First-principles data

formula  space group  system  functional  remark  result
gaseous BHBr  -  name: bromohydridoboron  B2GP-PLYP-D3(BJ)//ωB97X-D3(BJ)  not checked against measurements  vertical ionization energy 8.53 eV; vertical electron affinity 0.20 eV; adiabatic electron affinity 0.76 eV; anion vertical detachment energy 1.44 eV
CoSi2(111) (bare, Si-Co-Si termination)  -  surface Co atom (bonded to 7 Si, and to C of the adsorbate; 0.4 Å below the adsorbate-free surface's top heavy atom) beside intact adsorbed CF2, coverage 0.91 per nm²  PBEsol ΔSCF on r2SCAN+rVV10 geometries  its lab check passed, but had no case like this; its calibration, in a metal, may not carry over; at best metastable, as a reacted form is lower  core-level Co 2p3/2 binding energy (from the Fermi level, calibrated to one measured line) 778.57 eV
reaction RuO(Cp)* → RuO* + (Cp)* on Ru(10-11)  -  -  r2SCAN+rVV10//rev-vdW-DF2  this method puts whole depositions too far uphill  reaction energy (each species adsorbed separately) -0.53 eV
Fe + La system (two neutral atoms in free space)  -  lowest electronic state found, head-on collision, by centre-of-mass energy  scalar-relativistic MP2  not checked against measurements; less sure, as one determinant describes the pair poorly; far from CCSD(T), as second order isn't enough  distance of closest approach (at 1 eV) 1.517 Å; distance of closest approach (at 3 eV) 1.490 Å; distance of closest approach (at 10 eV) 1.406 Å
AlCu(110) surface  C2/m, No. 12  outer planes as cut: Al/Cu/Al/Cu at depths of 0.0/0.5/0.8/1.0 Å, axes: 12.1 × 4.1 × 6.9 Å  RPBE//rev-vdW-DF2  not checked against measurements  surface energy (at mid-range chemical potentials) 1.28 J/m2
wurtzite AlN co-doped with Ca (16.7% of cation sites) and Ge (16.7% of cation sites)  -  stress-free, one quasi-random Al32Ca8Ge8N48 cell, single domain  r2SCAN  not checked against measurements  piezoelectric constant e33 1.09 C/m²; piezoelectric constant e31 -0.53 C/m²; piezoelectric constant e15 -0.34 C/m²; piezoelectric constant e31,f of a clamped film -0.90 C/m²
amorphous phase of In-Ga-Zn-O with 5:1:6 cation stoichiometry  -  O atom (bonded to 1 In and 3 Zn; 3.50 Å from the defect) at an O vacancy (charge 0; the missing O was bonded to 1 In and 3 Zn; nearest metals In at 1.5 Å, Zn at 1.8 Å, Zn at 1.9 Å, Zn at 2.6 Å and Zn at 3.0 Å)  HSE06 on r2SCAN geometries  such values missed their lab check; a learned potential made the glass  quadrupole coupling C_Q of ¹⁷O -3.61 MHz
gas-phase dissociation MgH(OMe)⁺ → MgH⁺ + OCH3  -  -  ωB97M-V//ωB97X-D3(BJ)  not checked against measurements  dissociation energy at 0 K 1.91 eV